DFT results

Al2Ga2In3As7 (P1), neutral As-on-Al antisite defect (site 1 of 2), supercell size: 28 atoms | DFT-HSE06 | calculated largest Eg near the Fermi energy 0.294 eV | calculated electronic gap between occupied and empty levels 0.294 eV
Y2GeMoO8 (I-4), Ge-site In, substituted fraction x = 1/4 | DFT-PBEsol | calculated largest Eg near the Fermi energy 2.221 eV | calculated electronic gap between occupied and empty levels 0.000 eV
CuKC2 (P42/mmc), K-site Na, substituted fraction x = 1/8 | RS-DDH | calculated largest Eg near the Fermi energy 3.824 eV | calculated electronic gap between occupied and empty levels 3.824 eV
CdSiPAs (I212121) | DD-RSH-CAM | calculated largest Eg near the Fermi energy 1.804 eV | calculated electronic gap between occupied and empty levels 1.804 eV